According to r²SCAN, intermetallic CePdAl (P$\bar{6}$2m) has a zz component of the Al electric-field-gradient tensor in its principal axis system of -1.00 ×10²¹ V/m², an EFG asymmetry parameter η at the Al site of 0.26, a modulus of the aluminum nuclear quadrupole coupling e²Qq/h of 3.55 MHz and a highest Al NQR frequency of 1.05 MHz.
According to r²SCAN, FrBi(CO3)2 (C2/c) has a zz component of the Fr electric-field-gradient tensor in its principal axis system of -11.8 ×10²¹ V/m², an EFG asymmetry parameter η at the Fr site of 0.16, a zz component of the Bi electric-field-gradient tensor in its principal axis system of 27.9 ×10²¹ V/m², an EFG asymmetry parameter η at the Bi site of 0.42, a modulus of the bismuth nuclear quadrupole coupling e²Qq/h of 285 MHz and a highest Bi NQR frequency of 46.7 MHz.
At the r²SCAN level, BYF (P4/mmm) shows a zz component of the Ba electric-field-gradient tensor in its principal axis system of -19.6 ×10²¹ V/m², an EFG asymmetry parameter η at the Ba site of 0.00, a modulus of the barium nuclear quadrupole coupling e²Qq/h of 112 MHz, a highest Ba NQR frequency of 55.8 MHz, a zz component of the Y electric-field-gradient tensor in its principal axis system of 2.90 ×10²¹ V/m² and an EFG asymmetry parameter η at the Y site of 0.52.
At the r²SCAN level, Li$_2$Al(CO$_3$)(PO$_4$) (P2$_1$/m) shows a zz component of the Li electric-field-gradient tensor in its principal axis system of 0.121 ×10²¹ V/m², an EFG asymmetry parameter η at the Li site of 0.85, a modulus of the lithium nuclear quadrupole coupling e²Qq/h of 0.117 MHz, a highest Li NQR frequency of 0.065 MHz, a zz component of the Al electric-field-gradient tensor in its principal axis system of -0.74 ×10²¹ V/m² and an EFG asymmetry parameter η at the Al site of 0.19.
At the r²SCAN+rVV10 level, Ba$_2$AlAsSe$_5$ (Pnma) shows a zz component of the Ba electric-field-gradient tensor in its principal axis system of -1.74 ×10²¹ V/m², an EFG asymmetry parameter η at the Ba site of 0.90, a modulus of the barium nuclear quadrupole coupling e²Qq/h of 9.96 MHz, a highest Ba NQR frequency of 5.61 MHz, a zz component of the Al electric-field-gradient tensor in its principal axis system of 1.33 ×10²¹ V/m² and an EFG asymmetry parameter η at the Al site of 0.87.
At the r²SCAN level, the potassium bismuth mercury fluoride KBiHgF$_6$ (P$\bar{3}$1c) shows a zz component of the K electric-field-gradient tensor in its principal axis system of 0.91 ×10²¹ V/m², an EFG asymmetry parameter η at the K site of 0.00, a modulus of the potassium nuclear quadrupole coupling e²Qq/h of 1.32 MHz, a highest K NQR frequency of 0.660 MHz, a zz component of the Bi electric-field-gradient tensor in its principal axis system of 14.2 ×10²¹ V/m² and an EFG asymmetry parameter η at the Bi site of 0.00.
At the r²SCAN+rVV10 level, KAu$_2$AsS$_4$ (I222) shows a zz component of the K electric-field-gradient tensor in its principal axis system of -1.05 ×10²¹ V/m², an EFG asymmetry parameter η at the K site of 0.75, a modulus of the potassium nuclear quadrupole coupling e²Qq/h of 1.54 MHz, a highest K NQR frequency of 0.838 MHz, a zz component of the As electric-field-gradient tensor in its principal axis system of -1.20 ×10²¹ V/m² and an EFG asymmetry parameter η at the As site of 0.16.
At the r²SCAN+U level, strontium nickelate (P6$_3$mc) shows a zz component of the Sr electric-field-gradient tensor in its principal axis system of 6.85 ×10²¹ V/m², an EFG asymmetry parameter η at the Sr site of 0.00, a modulus of the strontium nuclear quadrupole coupling e²Qq/h of 50.5 MHz, a highest Sr NQR frequency of 8.42 MHz, a zz component of the Ni electric-field-gradient tensor in its principal axis system of 1.62 ×10²¹ V/m² and an EFG asymmetry parameter η at the Ni site of 0.00.